optPBE-vdW predicts that the (010) surface plane of AgSe<sub>4</sub>Te [P2/c, #13] (7.9 Å film) has a density of states within about 0.2 eV of the Fermi level of 0.424 states/eV per atom.
DFT-r2SCAN predicts that the (001) surface of Pd5Au2Zn2 [C2/m] (11.3 Å film) has a density of states within about 0.2 eV of the Fermi level of 0.536 states/eV per atom.
optB88-vdW predicts that the (010) surface plane of LiO<sub>3</sub> [Imm2, #44] (9.9 Å film) has a density of states within about 0.2 eV of the Fermi level of 0.199 states/eV per atom.
DFT-r2SCAN gives the (100) surface plane of Fe<sub>4</sub>GaZn [C2/m, #12] (10.5 Å film) a density of states within about 0.2 eV of the Fermi level of 0.451 states/eV per atom, a spin polarisation near the Fermi level of -21.43 % and a largest spin moment on one atom of 2.979 μB.
DFT (LDA) gives the (10-11) surface plane of C<sub>8</sub>La [P6/mmm, #191] (6.3 Å film) a density of states within about 0.2 eV of the Fermi level of 0.167 states/eV per atom.
DFT-HSE06 predicts that the (110) surface plane of MnRh<sub>3</sub>Zr<sub>4</sub> [P4/mmm, #123] (9.1 Å film) (remark: doubtful) has a density of states within about 0.2 eV of the Fermi level of 0.402 states/eV per atom.
r2SCAN+SOC predicts that CMo<sub>2</sub>N<sub>2</sub>Ta [P-6m2, #187] has a density of states within about 0.2 eV of the Fermi level of 0.303 states/eV per atom.
DFT-r2SCAN gives the (100) surface of CaRhPtGa2 [P4/nmm] (6.4 Å film) (remark: doubtful) a density of states within about 0.2 eV of the Fermi level of 0.351 states/eV per atom.
BEEF-vdW gives the (010) surface plane of Bi<sub>5</sub>InMg<sub>6</sub> [P-1, #2] (6.5 Å film) a density of states within about 0.2 eV of the Fermi level of 0.350 states/eV per atom.
HISS gives the (10-10) surface plane of CoIr [P-3m1, #164] (4.6 Å film) a density of states within about 0.2 eV of the Fermi level of 0.362 states/eV per atom, a spin polarisation near the Fermi level of 19.35 % and a largest spin moment on one atom of 2.257 μB.
DFT-r2SCAN gives the (010) surface plane of Ba<sub>2</sub>Sb<sub>4</sub>Sn<sub>2</sub>Sr [C2/m, #12] (8.0 Å film) a density of states within about 0.2 eV of the Fermi level of 0.244 states/eV per atom.
vdW-DF3-opt2 gives Ga<sub>4</sub>MgSr [P-6m2, #187] a density of states within about 0.2 eV of the Fermi level of 0.288 states/eV per atom.
AM05 gives CaZr4Zn5 [P4/mmm] a density of states within about 0.2 eV of the Fermi level of 0.482 states/eV per atom.
MGGAC predicts that the (100) surface plane of PtSi<sub>2</sub>Ti<sub>2</sub> [P4/mbm, #127] (15.4 Å film) has a density of states within about 0.2 eV of the Fermi level of 0.626 states/eV per atom.
DFT-HSE06 predicts that the (10-11) surface plane of Cu<sub>2</sub>Pt<sub>3</sub> [R-3m, #166] (9.4 Å film) has a density of states within about 0.2 eV of the Fermi level of 0.599 states/eV per atom.
optB86b-vdW predicts that the (110) surface plane of Al<sub>2</sub>CrMn [P4mm, #99] (6.1 Å film) has a density of states within about 0.2 eV of the Fermi level of 0.366 states/eV per atom.
DFT-PBEsol gives the (10-10) surface plane of Ga<sub>3</sub>Sr<sub>2</sub>Zn<sub>6</sub> [P-62m, #189] (20.0 Å film) a density of states within about 0.2 eV of the Fermi level of 0.405 states/eV per atom.
DFT-HSE06 gives AgCeSi<sub>2</sub> [Cmcm, #63] a density of states within about 0.2 eV of the Fermi level of 0.193 states/eV per atom, a spin polarisation near the Fermi level of -0.69 % and a largest spin moment on one atom of 0.952 μB.
DFT-r2SCAN predicts that the (11-20) surface plane of Au<sub>4</sub>GaSc<sub>2</sub>Zn [R-3m, #166] (6.9 Å film) (remark: doubtful) has a density of states within about 0.2 eV of the Fermi level of 0.465 states/eV per atom.
r2SCAN+rVV10 predicts that the (110) surface plane of Ca<sub>3</sub>CuN<sub>2</sub>O [P4/mmm, #123] (9.8 Å film) has a density of states within about 0.2 eV of the Fermi level of 0.594 states/eV per atom.
TM gives C<sub>2</sub>Cr<sub>3</sub> [Cmcm, #63] a density of states within about 0.2 eV of the Fermi level of 0.724 states/eV per atom.
OFR2 predicts that AuPd<sub>4</sub>Sn [C2/m, #12] has a density of states within about 0.2 eV of the Fermi level of 0.419 states/eV per atom.
DFT-PBEsol predicts that the (110) surface of NbMoCr2C2 [P4mm] (4.3 Å film) has a density of states within about 0.2 eV of the Fermi level of 0.761 states/eV per atom.
mBEEF gives MgPd<sub>2</sub>Zr [P4/mmm, #123] a density of states within about 0.2 eV of the Fermi level of 0.627 states/eV per atom and a mean Fermi velocity of 5.190 10⁵ m/s.
TM predicts that IrMnNbRu [F-43m, #216] has a density of states within about 0.2 eV of the Fermi level of 0.335 states/eV per atom, a mean Fermi velocity of 4.116 10⁵ m/s, a spin polarisation near the Fermi level of 22.97 % and a largest spin moment on one atom of 3.716 μB.
TM predicts that Co<sub>2</sub>Ni<sub>2</sub>Pd [R-3m, #166] has a density of states within about 0.2 eV of the Fermi level of 1.139 states/eV per atom, a spin polarisation near the Fermi level of -70.25 % and a largest spin moment on one atom of 1.764 μB.
BLYP predicts that the (100) surface of LaFeCN [P4/nmm] (7.2 Å film) has a density of states within about 0.2 eV of the Fermi level of 0.536 states/eV per atom.
BEEF-vdW gives the (100) surface plane of Ga<sub>2</sub>NbTa<sub>2</sub> [P4/mbm, #127] (10.3 Å film) a density of states within about 0.2 eV of the Fermi level of 0.708 states/eV per atom.
r2SCAN+D3(BJ) predicts that the (100) surface plane of SiV<sub>5</sub> [Cmmm, #65] (4.1 Å film) has a density of states within about 0.2 eV of the Fermi level of 1.166 states/eV per atom.
DFT-HSE06 predicts that the (010) surface plane of Nb<sub>3</sub>Pd [Cmmm, #65] (6.6 Å film) has a density of states within about 0.2 eV of the Fermi level of 0.714 states/eV per atom.
HSE06+D3(BJ) predicts that a free-standing 2D crystal of Se<sub>10</sub>Sn<sub>2</sub>TaTi<sub>2</sub> [C2/m, #12] (2 layers) (remark: doubtful: the cells may differ in a second way, such as a distortion that only some of them made, so their differences needn't come from the stated change) has a density of states within about 0.2 eV of the Fermi level of 0.238 states/eV per atom.
DFT-PBEsol gives the (110) surface plane of GaRu<sub>2</sub>V<sub>2</sub> [Cmcm, #63] (5.9 Å film) a density of states within about 0.2 eV of the Fermi level of 0.883 states/eV per atom.